Simulation summary

According to r2SCAN, a (010) slab of TiAl (titanium aluminide) [C2/m] (10.2 Å film) has a workfunction of 3.41 eV.
According to r2SCAN, a (110) slab of Ni$_{2}$Au$_{3}$Al$_{3}$ [P4mm] (11.5 Å film) has a workfunction of 4.68 eV.
According to PBE, a (110)-cut slab of SrAg$_{2}$ (about 8 Å thick, with Li for the outermost Ag) has a workfunction of 2.68 eV.
According to LDA, a (010) slab of NiSi (nickel monosilicide) [Pmmn] (9.8 Å film) has a workfunction of 5.03 eV. When NiSi (Pnma) is measured, the work function is 4.7 eV.
According to LDA, a sheet of Zn3Si2GeS9 (remark: doubtful) has a workfunction of 6.63 eV.
At the r2SCAN+rVV10 level, a (010) slab of In$_{2}$AuSb$_{3}$ [Imm2] (14.0 Å film) shows a workfunction of 4.82 eV.
At the HSE06 level, an isolated sheet of Ta$_{3}$CrTe$_{4}$Se$_{4}$ (remark: not the ground state; doubtful: this k-mesh is coarse for a metal) shows a workfunction of 5.02 eV.
At the r2SCAN level, a (100) slab of Pd$_{2}$GeSi [Pmn2$_{1}$] (6.9 Å film) shows a workfunction of 4.58 eV.
According to PBE, a (100) slab of NbGeSb [P4/nmm] (9.2 Å film) has a workfunction of 4.36 eV.
At the PBEsol level, Sn substituting for Bi in a sheet of MnBi2Te4 (12.5% Sn) (remark: doubtful) shows a workfunction of 4.55 eV.
At the PBE+D3(BJ) level, an isolated sheet of NbWSe$_{4}$ [C2/m] (2 layers) shows a workfunction of 5.40 eV.
According to AM05, a (10$\bar{1}$0)-cut slab of PdCrSb$_{2}$ (about 7 Å thick, with P for the outermost Sb) has a workfunction of 4.78 eV.
At the r2SCAN+SOC level, the (110) surface of OsRhAl2 [Fm-3m] (16.9 Å film) shows a workfunction of 4.86 eV.
According to PBE, a (100)-cut slab of Li$_{2}$AgCd (about 11 Å thick ({110} on the underlying cubic axes), with Cu for the outermost Ag) has a workfunction of 3.32 eV.
At the rVV10 level, a sheet of TaMo3Se8 [Cm] (1 layer) shows a workfunction of 5.42 eV.
According to vdW-DF-C09, a (11$\bar{2}$0) slab of HfZrN$_{2}$ [P$\bar{6}$m2] (6.3 Å film) has a workfunction of 3.31 eV.
At the r2SCAN level, carbon-site phosphorus (P$_{\mathrm{C}}$) (site 1 of 3) in a sheet of PbSi$_{3}$C$_{3}$Sn (16.7% P) (remark: doubtful) shows a workfunction of 4.12 eV.
At the PBE level, a (010) slab of MnP-type nickel germanide (3.4 Å film) shows a workfunction of 4.82 eV.
According to PBE, the (101) surface of AuTl2 [I4/mcm] (11.1 Å film) has a workfunction of 3.55 eV.
According to r2SCAN, a (010) slab of ZrRuSi$_{2}$ [Pmc2$_{1}$] (14.1 Å film) has a workfunction of 3.00 eV.
At the PBEsol level, a (001)-cut slab of CdO (cadmium oxide) (about 7 Å thick) (remark: doubtful) shows a workfunction of 5.00 eV.
At the r2SCAN level, a neutral tellurium vacancy (V$_{\mathrm{Te}}$) (next to 3 P) in a sheet of AsPTe$_{3}$ (30-atom cell) (remark: doubtful: the k-mesh, or the interpolation on it, may be too coarse) shows a workfunction of 4.00 eV.
At the PBE level, a (10$\bar{1}$0) slab of CoZn [P6/mmm] (15.5 Å film) shows a workfunction of 4.55 eV.
At the r2SCAN+rVV10 level, the (100) surface of PtNiAl2 [P21] (9.5 Å film) shows a workfunction of 4.60 eV.